Calculated properties

cubic GdCu$_4$In (F-43m) | r2SCAN | computed E$_g$: 0.0 eV
tetragonal Ba$_4$CrOsTc$_2$O$_{12}$ (P4/mmm) | r2SCAN+U | ρ: 7.58 g/cm3